[r2SCAN] amorphous InGaZnO4 with a low mass density of 5.24 g cm⁻³, O atom (bonded to 1 In, 1 Ga and 1 Zn; 3.77 Å from the defect) at interstitial H (charge -1; as a hydroxyl; nearest metals Zn at 2.5 Å, In at 2.5 Å, In at 2.6 Å, Zn at 2.6 Å and In at 3.6 Å) (remark: not checked against measurements; a learned potential made the glass; metals trap two of the electrons, and in HSE06 such forms are almost never as stable as charge +1; includes a lasting rearrangement of the glass; without the cell's charged background, about 0.2 eV higher per unit of positive charge; with the core hole its sign may differ): O 1s binding energy shift without final-state effects, relative to the O average in the defect-free film = -0.26 eV, initial-state O 1s core-level binding energy shift relative to the same atom in the defect-free structure = -0.29 eV